First-principles data

compound, case, functional, remark, result
monoclinic hafnium dioxide, complex of substitutional C on the O site and an interstitial F atom, hybrid DFT (HSE06), C_O–F_i(+5) can rearrange into a lower defect; C_O–F_i(+5) may not be converged; C_O–F_i can rearrange into a lower defect; shallow levels aren't counted, maximum stable charge 5 e
4H-carborundum, complex of a C antisite on the Si site and substitutional Ti on the Si site, hybrid DFT (HSE06), shallow levels aren't counted, maximum stable charge 0 e; lower limit of the stable charge-state range -1 e
diamond cubic elemental silicon, complex of an interstitial C atom and an interstitial H atom, hybrid DFT (HSE06), shallow levels aren't counted, maximum stable charge 1 e; lower limit of the stable charge-state range -1 e
α-gallium(III) nitride, complex of substitutional C on the N site and an interstitial F atom, hybrid DFT (HSE06), C_N–F_i(+1) can rearrange into a lower defect; the host may rearrange around C_N–F_i(+1); C_N–F_i can rearrange into a lower defect; shallow levels aren't counted, maximum stable charge 1 e